Calculated properties

According to r2SCAN+rVV10, polar orthorhombic (Pca21) Hf0.5Zr0.5O2 with Ge on 6.25% of the cation sites ((111) film at -2% biaxial strain, one quasi-random Hf15Zr15Ge2O64 cell, uniform polarization reversal through the tetragonal structure) (remark: the tetragonal structure is distorted) has a volume per cation site (at the transition state) of 33.20 Å³ and a theoretical band gap (at the transition state) of 4.64 eV.
At the r2SCAN+rVV10 level, Hf0.5Zr0.5O2 (polar orthorhombic, No. 29) doped with Ga and Nb on 12.5% and 12.5% of the cation sites respectively (stress-free, Hf12Zr12Ga4Nb4O64 SQS supercell, one configuration) shows a volume per cation site of 33.00 Å³ and a mean polar displacement of the anions from their fluorite sites of 0.231 Å.
According to r2SCAN+rVV10, polar orthorhombic (Pca21) ZrO2 with La on 6.25% of the cation sites and compensating vacancies on 1.56% of the O sites, with the dopants filling adjacent cation planes in turn, normal to the polar phase's b axis (stress-free Zr30La2O63 supercell, uniform ferroelectric switching through the tetragonal phase) has a volume per cation site (at the transition state) of 34.67 Å³ and a theoretical band gap (at the transition state) of 4.12 eV.
At the r2SCAN+rVV10 level, B4 Al0.67Sc0.33N with 2.08% P occupancy of the anion site (stress-free, Al32Sc16PN47 SQS supercell, one configuration) shows a volume per cation site of 23.31 Å³, a c/a ratio of 1.525 and a mean internal parameter u of 0.3967.